First-principles data

crystal	space group	system	functional	remark	result
double perovskite Sr2CaTeO6	-	(10-1) surface, outermost layer O, subsurface O and O, from the bulk band edges	DFT-HSE06	-	electron affinity 1.94 eV
Ba2LaRu0.75Bi0.25O6	P-1	random alloy	DFT-HSE06	-	computed bandgap 2.60 eV
rhombohedral tribasic barium phosphate	R-3m	(01-12) surface, outermost layer BaO, subsurface O, from the bulk band edges	DFT-r2SCAN	-	ionisation energy 5.52 eV
cubic Ba2PtZrO6	Fm-3m	O_i defect	r²SCAN with HSE06 band edges	further charges may be stable	zero-phonon transition energy for hole capture by the q = -1 defect 2.46 eV; Franck–Condon relaxation energy on hole trapping by the -1 charge state 1.70 eV; vertical emission energy for radiative hole capture by the -1 state 0.77 eV; PL FWHM (300 K, hole capture, initial charge -1) 0.73 eV
beta-moly disilicide	P6222	(10-10) surface, outermost layer 2 Si, subsurface Si, from the bulk band edges	DFT-r2SCAN	-	electron affinity 4.23 eV
cinnabar mercury(II) telluride	-	Hg_i defect, in the growth that favours it most	r²SCAN+rVV10 with HSE06 band edges	further charges may be stable	defect formation energy at mid-gap 0.72 eV
monoclinic Cu10Te4S13	Cm	V_Te defect, site 2a at 0.7 0 0.47, in the growth that favours it most	r²SCAN with HSE06 band edges	further charges may be stable	E_form at the VBM (q = -4) 6.46 eV
SrCa3Hf4O12	Pm	Hf on Ca's site, site 1a at 0.48 0 0.51	r²SCAN with HSE06 band edges	further charges may be stable	trap level Et − Ev (2+/1+) 5.37 eV; trap depth Ec − Et (2+/1+) 0.70 eV
HgSeCl	P-1	-	DFT-HSE06	-	computed electronic band gap of a single layer 2.03 eV
fluorite-type calcium difluoride	-	O–vacancy pair moving on the F sublattice, net charge 0	DFT-r2SCAN	this method missed its lab check	Em (3D) 0.99 eV
orthorhombic BaSr2Au	Cmcm	-	r²SCAN+rVV10	-	ΔEf -0.39 eV/atom
Zr0.121Sn0.879Se2	P-3m1	random alloy	DFT-HSE06	-	computed E_gap with SO coupling 1.06 eV
monoclinic Zn2WO4	C2/c	(110) surface, outermost layer Zn, subsurface O, from the bulk band edges	DFT-HSE06	-	ionisation energy 4.31 eV
baddeleyite (zirconium(IV) oxide)	-	(Nb_Zr–Ca_Zr) defect complex	PBE0	-	trap level Et − Ev (1-/2-) 4.61 eV; trap level Et − Ev (2-/3-) 5.23 eV
La3NbO4Se2F2	Pnma	F vacancy, site 4c at 0.06 0.25 0.83	r²SCAN with HSE06 band edges	further charges may be stable; By its imaginary polar vibration the perfect crystal would distort at 0 K, and these numbers are for the undistorted form	number of unpaired electrons in the +1 charge state 0.00; number of unpaired electrons in the 0 charge state 1
triclinic Ba3Al4O9	P-1	Cl_O defect, site 2i at 0.04 0.79 0.37	DD-RSH-CAM	further charges may be stable	trap level Et − Ev (1+/0) 6.51 eV; trap depth Ec − Et (1+/0) 0.96 eV; trap level Et − Ev (0/1-) 6.71 eV; trap depth Ec − Et (0/1-) 0.75 eV
PdCr2Te4	Fd-3m	neutral Pd vacancy, Pd-rich	r²SCAN+rVV10	-	ΔEf 0.54 eV
orthorhombic KY2CuS4	Cmcm	(130) surface, outermost layer a half layer of Cu, subsurface K, from the bulk band edges	DFT-HSE06	-	ionisation energy 4.87 eV
monoclinic K2NaCo(CN)6	P21/c	(001) surface, outermost layer N, subsurface K and C, from the bulk band edges	DFT-HSE06	-	electron affinity 1.31 eV
rutile ZnF2	P42/mnm	interstitial Cu, in the growth that favours it most	r²SCAN with HSE06 band edges	-	defect formation energy at mid-gap 1.63 eV
La8CoRuRh2	P2/m	(010) surface, ending in La2Co over La2Rh	DFT-r2SCAN	-	E_vac − EF 2.70 eV
rhombohedral Pt2Te3	R-3m	V_Te (q = 0) defect, site 6c at 0 0 0.36, Te-rich	r²SCAN+rVV10	-	formation energy before relaxation 2.28 eV; total magnetic moment change ΔM 0.0 μ_B
orthorhombic SrCo(AsO4)(OH)	P212121	(001) surface, outermost layer CoH, subsurface 3 O, from the bulk band edges	r²SCAN+U	-	electron affinity 2.27 eV
tetragonal ZrP2S8	P-4n2	(001) surface, outermost layer a half layer of S, subsurface P	r²SCAN+rVV10	-	outward relaxation of surface S atoms relative to the slab center 0.04 Å
Ga8Ge	Fmmm	(011) surface, ending in Ga2Ge over 3 Ga and, on the other side, ending in 3 Ga over 3 Ga	DFT-r2SCAN	-	average surface energy of the two slab faces 0.43 J/m²; mean tensile surface stress τ (in-plane average) 0.5 N/m
double perovskite Sr2YSbO6	-	Mg_Y defect	r²SCAN with HSE06 band edges	-	number of unpaired electrons in the +2 charge state 1; number of unpaired electrons in the +1 charge state 0.00; number of unpaired electrons in the 0 charge state 1; number of unpaired electrons in the -1 charge state 0.00
cubic NiCoCr4S8	F-43m	(110) surface, outermost layer a half layer of S, subsurface a half layer of Cr, a half layer of S and NiCoCr2S4, from the bulk band edges	DFT-r2SCAN	-	electron affinity 5.40 eV
trigonal SnGeSe3	P-31m	-	r²SCAN+rVV10	-	exfoliation energy (E_exf) 19.8 meV/Å²; energy cost per atom of exfoliating a layer 76 meV per atom; exfoliation energy for a more favorable stacking order 20.3 meV/Å²; Fermi-level DOS of the isolated layer 0.46 per eV per atom; monolayer work function 5.17 eV
ZnVRhO4	I41/amd	random alloy	r²SCAN+U	-	mean atomic volume 10.8 Å³/atom
tetragonal Ag2InGaSe4	I-4	(101) surface, outermost layer Se, subsurface In, from the bulk band edges	DFT-HSE06	-	electron affinity 4.85 eV
monoclinic Ba3TaO6	C2/m	(001) surface, outermost layer a half layer of O, subsurface Ba	DFT-r2SCAN	-	average surface energy of the two slab faces 0.62 J/m²; mean tensile surface stress τ (in-plane average) 1.2 N/m
monoclinic Sr6Y2Al4O15	C2	La_Sr defect, site 2b at 0 0.94 0.5, in the growth that favours it most	r²SCAN with HSE06 band edges	further charges may be stable	E_form at the VBM (q = +1) -4.21 eV; E_form at the VBM (q = -1) 7.04 eV